Computed values

| compound | space group | system | theory | result |
|---|---|---|---|---|
| orthorhombic SnCSi | Imm2 | under biaxial strain of +1.2% in the (001) plane | DFT-HSE06 | theoretical Eg 0.00 eV |
| rhombohedral Co3IrSb4TeSe3 | R3 | - | DFT-HSE06 | formation energy per atom -0.36 eV per atom |